First-principles data

Formula, Symmetry, Case, Method, Remark, Result
"amorphous mixed oxide of indium, gallium and zinc in the atomic proportions 1:2:1", -, "O atom (bonded to 2 Ga and 2 Zn; 3.75 Å from the defect) at interstitial H (charge +1; as a hydroxyl; nearest metals Zn at 2.4 Å, Ga at 2.5 Å, In at 2.7 Å, Zn at 2.8 Å and Zn at 2.9 Å)", HSE06 on r2SCAN geometries, such values missed their lab check; a learned potential made the glass, C_Q(¹⁷O) 3.51 MHz
"Br-Ge(100) surface (2×1, 1 Br on each dimer atom)", -, "etch step (*Ge)2GeBr2 + HBr(g) → (*Ge)GeBr3 + *GeH (HBr breaking the Ge-Ge back bond; once the site has reacted with 1 HBr), in-plane cell area of 1.28 nm²", r2SCAN+rVV10, includes the strain of a crowded layer, Ge-Br distance at the transition state (a bond that the reaction forms) 2.62 Å; Ge-H distance at the transition state (a bond that the reaction forms) 1.92 Å; scissile Br–H bond length in the transition structure 1.57 angstrom; TS bond distance of the Ge–Ge bond cleaved in the reaction 3.20 angstrom; lower bound on the wavenumber of the unstable (imaginary) mode at the TS 285 cm^-1
amorphous Ga-Zn oxide (Ga:Zn = 1:5), -, "O atom (neighbours Ga at 1.85 Å (which has 4 O), Zn at 1.97 Å (4 O), Zn at 2.01 Å (4 O), Zn at 2.03 Å (3 O); 3.35 Å from the defect) at an O vacancy (charge 0; the missing O was bonded to 4 Zn; nearest metals Zn at 1.5 Å, Zn at 1.7 Å, Zn at 2.4 Å, Zn at 2.9 Å and Zn at 3.0 Å)", r2SCAN meta-GGA, not checked against measurements; a learned potential made the glass; includes a lasting rearrangement of the glass; with the core hole its sign may differ, "O 1s binding energy shift without final-state effects, relative to the O average in the defect-free film 0.22 eV; O 1s binding energy shift without final-state effects, relative to the same atom in the absence of the defect -0.29 eV"
Ag diffusion along the (11-22)[1-100] symmetric tilt grain boundary in hcp Ru, -, -, RPBE, the same calculation in r2SCAN missed its lab check, "activation energy for diffusion along [1-100] (including any defect formation energy) 3.77 eV; activation energy for diffusion along [11-2-3] (including any defect formation energy) 3.29 eV; activation energy in the easiest direction minus the bulk value -1.16 eV; E_a,gb(min) − E_a,bulk + ΔE_seg -1.61 eV"
α-Al2O3, R-3c, "C on Al's site next to Mg on Al's site, in its lowest form at each charge", HSE06 hybrid DFT, the supercell may bias an open shell's anisotropy; not checked against measurements, "∂E^f/∂ε_biax, (001) plane, tensile ε > 0, q = -1, E_F = VBM -46 meV/%; rate of change of the formation energy with uniaxial-stress tensile strain along [100], q = -1, Fermi energy at the valence band edge, lowest value over orientations -25 meV/%; max ∂E_form/∂ε for [100] uniaxial stress, tension positive, maximum taken over orientations, charge state q = -1, ε_F = VBM 0 meV/%"
amorphous Ga-Zn-O with Ga:Zn = 1:1, -, "O atom (bonded to 3 Ga and 1 Zn; to 3 Ga without the defect; 3.27 Å from the defect) at interstitial H (charge +1; as a hydroxyl; nearest metals Zn at 2.5 Å, Ga at 2.5 Å, Zn at 2.5 Å, Zn at 2.6 Å and Ga at 2.8 Å)", r2SCAN meta-GGA, "such values missed their lab check; a learned potential made the glass; includes a lasting rearrangement of the glass; the sign means little, as η is near 1", C_Q(¹⁷O) -3.33 MHz; asymmetry η_Q of the quadrupole coupling tensor 0.91
ZrSiO4, I41/amd, "interstitial H, net spin 0 μB at charge +1 and 1 μB at charge 0", r2SCAN meta-GGA, one charge is never the lowest (negative U); such values missed their lab check, "energy released on relaxing charge state +1 from the equilibrium geometry of charge state 0 to its own 0.62 eV; electron–phonon coupling strength (Huang–Rhys factor) in charge state +1, from the geometry of charge state 0 9.7; effective phonon energy at charge +1, +1/0 configuration coordinate 50 meV; effective phonon energy at charge 0, +1/0 configuration coordinate 33 meV; emission FWHM at 0 K for hole capture in charge state 0 0.54 eV"
single Pb atom on freestanding InSe monolayer with one Se vacancy in the top Se layer, -, -, HSE06+rVV10 on r2SCAN+rVV10 geometries, the same calculation in r2SCAN+rVV10 missed its lab check, "E_ads at the most favorable site, referenced to the isolated atom, positive for binding 2.59 eV; transition-state energy for penetration relative to the free atom -0.99 eV; energy change from an adatom on the pristine sheet to the most stable site -1.34 eV; ΔE_TS for passing through the sheet (ref. adatom on pristine sheet) 0.26 eV"
hydroxylated h-La2O3(0001) with 10.0 OH nm⁻², -, "O atom (in C6H17N2OZr; bonded to H and Zr, and to La of the surface; accepting an H bond from O) of the adsorbed product of the step O-Zr(NEtMe)3* + H2O → O-Zr(NEtMe)2(OH)* + HNEtMe (earlier: Zr(NEtMe)4 binds at O-H and loses NEtMe as HNEtMe), θ = 0.83 nm⁻²", r2SCAN ΔSCF on r2SCAN+rVV10 geometries, "its lab check passed, but had no case like this; one of several forms of this termination; the surface is metastable, as it has a lower form; the substrate's O line converged slowly; the product may have lower forms", O 1s BE shift from the substrate line (initial-state part only) 1.57 eV
"*H2O → *OH + *H on CH2CHCH2*-precovered Mo(321), 2.7 CH2CHCH2* nm⁻²", -, A = 1.11 nm², harmonic transition-state theory on rev-vdW-DF2, this method missed its lab check on clean surfaces' barriers, "log10(k_rev/s⁻¹) at 300 °C, per site at unit coverages -3.7"
isolated Sn adatom at the B-type step (triangular microfacet) on Zn(0001), -, -, transition-state theory on r2SCAN+rVV10, "this method missed its lab check on barriers; the prefactor is assumed, and may be tenfold off", per-path rate constant for interlayer exchange down the step at 25 °C 1.3e+07 s⁻¹; per-path rate constant for interlayer exchange down the step at 100 °C 1.4e+08 s⁻¹; per-path rate constant for interlayer exchange down the step at 250 °C 1.9e+09 s⁻¹; per-path rate constant for interlayer exchange down the step at 400 °C 8.4e+09 s⁻¹
"amorphous mixed oxide of indium, gallium and zinc in the atomic proportions 4:1:1", -, "O atom (bonded to 2 In and 1 Ga; 2.90 Å from the defect) at interstitial H (charge -1; as a hydroxyl; nearest metals Ga at 2.5 Å, Ga at 2.5 Å, In at 2.6 Å, In at 2.7 Å and In at 2.8 Å)", HSE06 on r2SCAN geometries, "such values missed their lab check; a learned potential made the glass; the structure isn't a minimum in HSE06; metals trap two of the electrons, and in HSE06 such forms are almost never as stable as charge +1", C_Q(¹⁷O) 4.74 MHz
reaction IrCl(CO)3* + H* → Ir(CO)3* + HCl* on Si-terminated IrSi(011) (axes b < a < c) precovered with 10.2 H per nm², -, A = 1.57 nm², harmonic transition-state theory on optB88-vdW//rev-vdW-DF2, "the same calculation in rev-vdW-DF2 missed its lab check on clean surfaces' barriers; the layer rearranges into a higher form than its reference, and a lower one may exist; only an estimate, as no saddle converged; may be too fast, as any rise to the separated fragments isn't counted", log10 of the forward rate constant in site⁻¹ s⁻¹ at 200 °C and unit coverages -2.1; log10 of the forward rate constant in site⁻¹ s⁻¹ at 300 °C and unit coverages 0.6; log10 of the forward rate constant in site⁻¹ s⁻¹ at 400 °C and unit coverages 2.5
ScF3(100) at its sixfold site, -, "ligand transfer F* + TiCl4 → Cl* + TiFCl3, which hands Cl to a top Sc atom (originally bonded to 6 F), 1.62 nm² cell", HSE06-D3(BJ)//r2SCAN+rVV10, not checked against measurements, "energy of the lowest-energy bound state located relative to the separated reactants -1.74 eV; ΔE_reaction, most strongly bound state found to noninteracting products 1.64 eV"
"hydroxylated α-cristobalite SiO2(101) (single silanols, 4.9 OH/nm²)", -, "band of the Si-O stretch of O bonded to Hf and Si (mixed with the Hf-O stretch of O bonded to Hf and Si; one mode per cell) at the reacting site before the step O-HfCl3* + H2Se → O-HfCl2(SeH)* + HCl (earlier: HfCl4 binds at O-H and loses Cl as HCl), simulation cell of 1.6 nm²", HSE06-D3(BJ), -, mean bond length ⟨r⟩ of the stretching bonds 1.617 angstrom
"amorphous mixed oxide of indium, gallium and zinc in the atomic proportions 1:4:1", -, "O atom (bonded to 2 Ga and 1 Zn; 3.71 Å from the defect) at interstitial H (charge +1; as a hydroxyl; nearest metals Ga at 2.4 Å, Ga at 2.4 Å, Ga at 2.8 Å, Zn at 3.0 Å and Ga at 3.1 Å)", HSE06 on r2SCAN geometries, such values missed their lab check; a learned potential made the glass, C_Q(¹⁷O) 5.36 MHz
wurtzite GaN, P63mc, "Mn on Ga's site next to interstitial Be, charge +2, spin 2, about Cs symmetry, nucleus: N with 1 Mn at 1.93 Å and 3 Ga at 1.97 to 1.98 Å, 1.93 Å from the atom with the most spin", HSE06 hybrid DFT, -, ¹⁴N A-tensor eigenvalue of smallest magnitude -1.72 MHz; nitrogen-14 hyperfine interaction tensor eigenvalue with the middle absolute value -1.78 MHz; ¹⁴N HFC tensor principal value of greatest magnitude -7.28 MHz; core-polarization contribution to the ¹⁴N isotropic hyperfine coupling constant 1.49 MHz
bilayer of WSSe (S-W-Se from the bottom) over WSSe (Se-W-S from the bottom) along the sliding path from AbA BcB to AbA CaC, -, "ε_biaxial = +2%, registry given bottom first, anions in caps", r2SCAN+rVV10, not checked against measurements, area-normalized sliding barrier 1.730 meV Å⁻²; maximum interlayer shear stress 460 MPa; monolayer C11^2D 125.6 N/m; monolayer C12^2D 26.7 N/m
bare (0001)-oriented cobalt surface, -, "ordered monolayer of the phosphonic acid C10H6F17O3P (R-PO(OH)2 → RPO3H* + ½ H2, R = 1H,1H,2H,2H-perfluorodecyl), packing density 3.17 molecules/nm², 1 per supercell", r2SCAN+rVV10 on rev-vdW-DF2 geometries, not checked against measurements; uncertain by about 0.2 μB, spin moment of the ferromagnetic slab after coating minus that before 0.5 μB per molecule
rhombohedral LaAlO3, R-3c, "substitutional Cu impurity at the Al site, net magnetization 2 μB (q = 0), 1 μB (q = -1)", r2SCAN meta-GGA, "such barriers missed their lab check, and real ones can be far lower", "Marcus electron-capture barrier, q = 0 0.77 eV; hole capture barrier E_b (classical, CCD, initial charge state q = -1) 0.24 eV; hole capture barrier from Marcus theory (initial charge state -1) 0.17 eV"
Si, -, "pair made of a substitutional Sn impurity and a substitutional Se impurity, net magnetization 1 μB (q = +1), 0 μB (q = 0)", r2SCAN meta-GGA, "such barriers missed their lab check, and real ones can be far lower", "Marcus electron-capture barrier, q = +1 0.34 eV"
vapor-phase oxidative addition (OA) step Pt(CH3)2(CO)2 + CH3OH → PtH(CH3O)(CH3)2(CO)2, -, -, r2SCAN-D4//ωB97X-D3(BJ), the same calculation in ωB97M-V missed its lab check on transition metals' reaction enthalpies; the path may end in a higher isomer of the product, H(products) − H(reactants) at 298 K 111.4 kJ/mol
"amorphous mixed oxide of indium, gallium and zinc in the atomic proportions 1:3:6", -, "In atom (neighbours O at 2.11, 2.12, 2.21, 2.21, 2.27 and 2.32 Å; nearest metal Ga at 3.02 Å), defect-free, melt-quenched sample 6", HSE06 ΔSCF on r2SCAN geometries, not checked against measurements; a learned potential made the glass, "In 3d chemical shift in binding energy, referenced to the average of all In sites in the defect-free film -0.29 eV"
wurtzite AlN, P63mc, "Ca on Al's site next to a vacancy of Al, net spin 2 μB at charge +2 and 1 μB at charge +1", DD-r2SCAN, the same atoms are lower as another defect; such values missed their lab check, vertical emission energy for radiative capture of an electron by the defect in charge state +2 4.55 eV; vertical electron photoionization energy of the defect in charge state +1 6.22 eV; vertical emission energy for recombination of a valence band hole with the defect in charge state +1 0.42 eV; vertical absorption energy for exciting a valence band electron to the defect at charge +2 2.10 eV